Simulation summary

HISS+SOC predicts that HfSnS2Te2 (P3m1) has a calculated Eg of 0.00 eV.